polar orthorhombic (Pca21) HfO2 with La on 6.25% of the cation sites and compensating vacancies on 1.56% of the O sites, (111) layer under equibiaxial strain of -3%, one Hf30La2O63 special quasi-random cell, domain-wall-free polarization reversal through the tetragonal phase / HSE06 on r2SCAN+rVV10 geometries (remark: not checked against measurements; the tetragonal structure is distorted; the reversed state isn't stable) / ΔE‡ to reach the t phase: 9.4 meV per formula unit
polar orthorhombic (Pca21) ZrO2 with Ga on 6.25% of the cation sites and compensating vacancies on 1.56% of the O sites, (001) layer under equibiaxial strain of -1%, one Zr30Ga2O63 special quasi-random cell, domain-wall-free polarization reversal through the tetragonal phase / r2SCAN+rVV10 (remark: not checked against measurements; the reversed state isn't stable) / ΔE‡ to reach the t phase: 11.2 meV per formula unit